DFT results

CrCu2 (I4/mmm) by MS2 (remark: not the ground state; doubtful) → volume per atom 11.1 Å³/atom